Nb on Hf's site beside a vacancy of S in free-standing monolayer 1T-HfS2 by rev-vdW-DF2 (remark: depends on the cell's size; not checked against measurements) -> formation energy when neutral (from bcc Nb, hcp Hf and α-S) 5.16 eV
Sn_Mo defect in a free-standing 2H-MoS2 monolayer by r2SCAN+rVV10 (remark: not checked against measurements) -> formation energy when neutral (from α-Sn and bcc Mo) 5.26 eV
Nb_W–H_ad complex in free-standing monolayer 2H-WS2 by HSE06 hybrid DFT (remark: the same atoms are lower as another defect; a lower bound, as the guest's own compounds aren't counted; not checked against measurements) -> E_form (neutral, W-rich, Nb ref. bcc Nb, H ref. H2 gas) -0.42 eV, E_form (neutral, S-rich, Nb ref. bcc Nb, H ref. H2 gas) -3.16 eV
Cl_N in free-standing monolayer h-BN by rev-vdW-DF2 (remark: depends on the cell's size; not checked against measurements) -> formation energy when neutral (from Cl2 gas and N2 gas) 4.46 eV
Si_W defect in a free-standing 2H-WSe2 monolayer by r2SCAN+rVV10 (remark: a lower bound, as the guest's own compounds aren't counted; not checked against measurements) -> energy of formation when neutral, tungsten-rich, taking silicon from its diamond-structure crystal 3.48 eV, energy of formation when neutral, selenium-rich, taking silicon from its diamond-structure crystal 1.86 eV
Mo on Se's site in free-standing monolayer 2H-MoSe2 by HSE06 hybrid DFT (remark: not checked against measurements) -> formation energy when neutral (from bcc Mo and solid Se) 4.89 eV, formation energy at q = 0 under molybdenum-rich conditions 3.74 eV, formation energy at q = 0 under selenium-rich conditions 7.20 eV
Se-substitutional C in freestanding ML InSe by rev-vdW-DF2 (remark: not checked against measurements) -> formation energy when neutral (from graphite and solid Se) 4.65 eV
free-standing 2H-MoTe2 monolayer with an adsorbed Ru atom by r2SCAN+rVV10 (remark: the same atoms are lower as another defect; not checked against measurements) -> q = 0 formation energy w.r.t. hcp Ru 3.96 eV
1T-ZrS2 (monolayer, free-standing), defect: K adatom by HSE06 hybrid DFT (remark: depends on the cell's size; not checked against measurements) -> uncharged-defect formation energy (μ_K from bulk bcc K) -1.82 eV